Calculated properties

At the r2SCAN meta-GGA level, chalcopyrite CaGeN2 shows a modulus of elasticity in shear of 55 GPa and a tensile modulus of 143 GPa.